Benchmark for KUO3 (Pm-3m)

Formation energy. Calculations give -2.918 eV/atom with SevenNet-l3i5 (machine-learned potential), -3.201 eV/atom with r2SCAN meta-GGA, -2.992 eV/atom with TM, -3.175 eV/atom with HSE06 hybrid DFT, -3.177 eV/atom with r2SCAN+U, -2.896 eV/atom with DFT (PBE) and -2.879 eV/atom with DFT (PBEsol). In the lab it is -1522.9 kJ/mol, or -3.1568 eV/atom (formation enthalpy, powder, 298.15 K, solution calorimetry).

Lattice constant a. Calculations give 4.285 Å with DFT (PBEsol). Experiment gives 4.29 Å (perovskite).